First-principles data

When C16H15ClN4O2 [P-1] is calculated with r2SCAN+rVV10, the formation energy is -0.16 eV/atom. We ran r²SCAN on CoGa$_4$Ti$_5$ [P4/mmm] and found that its formation energy is -0.47 eV/atom. When CrLi$_2$S$_4$Ti [P2/m] is calculated with r²SCAN, the formation energy is -1.44 eV/atom. We ran r²SCAN on In$_3$Ni$_2$Ti$_3$ [P-62m] and found that its formation energy is -0.33 eV/atom. We ran r²SCAN on NaCuTiSe3 [P21/m] and found that its formation energy is -1.09 eV/atom. We ran r²SCAN on BaPtSn$_2$Zn [P4/nmm] and found that its formation energy is -0.70 eV/atom. When In$_4$Rh$_2$Sc$_5$ [Pbam] is calculated with r²SCAN, the formation energy is -0.77 eV/atom. When C$_3$H$_8$ClNO$_2$ [P2$_1$2$_1$2$_1$] is calculated with r2SCAN+rVV10, the formation energy is -0.59 eV/atom. We ran r²SCAN on La$_2$Pd$_5$Zn$_{12}$ [R-3m] and found that its formation energy is -0.47 eV/atom. When Pd$_{14}$RhZn [Amm2] is calculated with r²SCAN, the formation energy is -0.06 eV/atom. When Cu$_2$NiPSe$_4$ [P1] is calculated with r²SCAN, the formation energy is -0.16 eV/atom. We ran r²SCAN on Sc2HfAs3 [I4/mmm] and found that its formation energy is -1.45 eV/atom. We ran r²SCAN on KNbO$_8$P$_2$ [P2$_1$/c] and found that its formation energy is -2.59 eV/atom. We ran r²SCAN on FeGeMnNb [F-43m] and found that its formation energy is -0.06 eV/atom. When Cu$_2$Pt$_3$Rh [P4/mmm] is calculated with r²SCAN, the formation energy is -0.12 eV/atom. We ran r2SCAN+U on CrO$_7$SbY$_2$ [Imma] and found that its formation energy is -2.97 eV/atom. We ran r2SCAN+rVV10 on CsS$_3$Ta [Pnma] and found that its formation energy is -1.37 eV/atom. When NaPaPtS$_3$ [Cmcm] is calculated with r²SCAN, the formation energy is -1.42 eV/atom. We ran r²SCAN on In$_5$Ir$_2$La$_4$ [P2/m] and found that its formation energy is -0.67 eV/atom. We ran r²SCAN on F$_6$Ge$_2$LiNa [C2/c] and found that its formation energy is -2.55 eV/atom. When ErRbTe$_3$Zn [Cmcm] is calculated with r2SCAN+rVV10, the formation energy is -1.27 eV/atom. When NNbTiZr$_2$ [P4/mmm] is calculated with r²SCAN, the formation energy is -0.78 eV/atom. We ran r²SCAN on In$_2$La [Fd-3m] and found that its formation energy is -0.63 eV/atom. We ran r²SCAN on AgGe$_2$HgO$_6$ [C2/c] and found that its formation energy is -1.15 eV/atom.